According to PBEsol, Zn at the Ag position in wurtzite silver iodide (doped with 5.56% zinc) (remark: doubtful: the moment doesn't fit the electron count, so bands are partly filled on this k-mesh) has a net μ_spin per cell of 0.748 Bohr magnetons and a maximum local spin moment of 0.203 Bohr magnetons.
At the PBEsol level, S substituting for N (next to 2 Ge and 1 Si) in GeSiN2O [P21] (12.5% S) shows a net μ_spin per cell of 1 Bohr magnetons and a maximum local spin moment of 0.150 Bohr magnetons.
According to PBE, Na at the Mg position in cubic Mg₂CoO₄ [Fd3̄m] (substituted fraction x = 1/8) (remark: doubtful) has a net μ_spin per cell of 0.004 Bohr magnetons and a maximum local spin moment of 2.964 Bohr magnetons.
According to PBEsol, Ge substituting for Al in YAlO3 [R32] (1 in 8) has a net μ_spin per cell of 1 Bohr magnetons and a maximum local spin moment of 0.185 Bohr magnetons.
According to PBE, Ag substituting for Mg in MgGeN2 [R-3m] (1 in 7) has a net μ_spin per cell of 0.999 Bohr magnetons and a maximum local spin moment of 0.239 Bohr magnetons.
At the LDA level, the neutral Cl vacancy (site 1 of 2) in monoclinic ordered KCl₀.₈I₀.₂ [C2/m] (cell size N_atoms = 30) (remark: doubtful: the moment doesn't fit the electron count, so bands are partly filled on this k-mesh) shows a net μ_spin per cell of 0.778 Bohr magnetons and a maximum local spin moment of 0.108 Bohr magnetons.
At the PBEsol level, Fe at the Ge position in rutile germanium dioxide (doped with 12.5% iron) shows a net μ_spin per cell of 2 Bohr magnetons and a maximum local spin moment of 1.482 Bohr magnetons.
At the rVV10 level, the neutral Mg vacancy in CdI2-type magnesium chloride (biaxially strained by +1% in the (0001) plane, cell of 72 atoms) shows a net μ_spin per cell of 2 Bohr magnetons and a maximum local spin moment of 0.222 Bohr magnetons.
According to PBE, Bi at the Hf position in monoclinic ordered Hf₀.₅Zr₀.₅O₂ [P2₁/m] (substituted fraction x = 1/4) has a net μ_spin per cell of 0.907 Bohr magnetons and a maximum local spin moment of 0.246 Bohr magnetons.
According to r2SCAN, N at the O position (site 10 of 10) in monoclinic Ta₃VO₁₀ [Pm] (doped with 5% nitrogen) has a net μ_spin per cell of 1 Bohr magnetons and a maximum local spin moment of 0.614 Bohr magnetons.
At the r2SCAN level, Si at the Ga position (next to 6 Gd and 3 Mg) in hexagonal MgGdGa [P6̄2m] (doped with 16.7% silicon) shows a net μ_spin per cell of 43.12 Bohr magnetons and a maximum local spin moment of 7.116 Bohr magnetons.
At the r2SCAN level, the neutral N vacancy (site 2 of 2) in beta-germanium nitride [P6₃/m] (cell size N_atoms = 28) (remark: doubtful: the moment doesn't fit the electron count, so bands are partly filled on this k-mesh) shows a net μ_spin per cell of 0.555 Bohr magnetons and a maximum local spin moment of 0.075 Bohr magnetons.